Q: What does r²SCAN give for AsP2Sc3 in P-3m1?
A: The average QTAIM charge of Sc is 1.70 e, the average QTAIM charge of As is -1.63 e and the average QTAIM charge of P is -1.73 e.

Task: estimate the r2SCAN+U result for MoO12P4 in P-1.
Answer: effective hole mass parallel to a 48 mₑ